First-principles data

At the r2SCAN+rVV10 level, a surface Mo atom (bonded to 2 O and 10 Mo, and to F of the adsorbate; 1.1 Å below the adsorbate-free surface's top heavy atom) beside the adsorbed product of the step WF6 → WF5* + F* on Mo(110)-(2×1) with 0.5 ML of O in threefold hollow sites (coverage = 0.89/nm2) (remark: the product may have lower forms) shows a Mo-O bond length (min) of 2.03 angstrom, a maximum bond distance r_max(Mo–O) of 2.05 angstrom, a shortest Mo–Mo bond length of 2.67 angstrom, a length of the longest molybdenum–molybdenum bond of 3.19 angstrom and a Mo–F bond length to the adsorbate of 2.29 angstrom.